Computed values

Q: What does HSE06 give for orthorhombic Pb₂SbVO₆ (space group Pmm2)?
A: The magnetic moment is 0.13 μ_B/atom.

Q: What does r2SCAN+rVV10 give for trigonal Sn₄GeS₅Se₅ (space group P3m1)?
A: The calculated E_g^dir is 0.775 eV.

Q: What does PBE give for cubic Zn₄Se₃S (space group Pm3̄m)?
A: The bulk modulus B is 75 GPa.

Task: estimate the PBE result for trigonal ScGaN₂ (space group P3m1) (under biaxial strain of -1% in the (112̄0) plane).
Answer: lowest zone-centre optic mode frequency (negative when imaginary) 144.2 1/cm, average electronic part of the relative permittivity 6.597 and long-wavelength refractive index n_∞ averaged over polarisation directions 2.568

Q: What does PBE give for monoclinic ScTaO₄ (scandium tantalate) (space group P2₁/c)?
A: The electron effective mass is 1.41 m0.

Task: estimate the PBEsol result for rhodochrosite (MnCO3) (space group R-3c) (+2% biaxial strain in the (10-10) plane, other dimensions held).
Answer: magnetic moment 0.00 μ_B/atom

Task: estimate the PBE result for trigonal NbWAl₁₀ (space group P312) (remark: doubtful).
Answer: N(E) within ~0.4 eV of E_F 0.306 states/eV per atom

Task: estimate the rev-vdW-DF2 result for trigonal GeBi₂Sb₂Te₇ (space group P3m1).
Answer: volume 32.5 Å3/atom